Computed values

Crystal	Case	Method	Energy penalty for distorting the sheet [eV]
one Ta atom on free-standing pristine monolayer MoS2 in the 1H phase, under 2% biaxial tension	at the saddle point for penetration through the sheet	r2SCAN+rVV10	7.74
one Sc atom on a free-standing 1H-WSe2 sheet with an O impurity on one Se site of the upper surface	at the saddle point for penetration through the sheet	r2SCAN+rVV10	6.52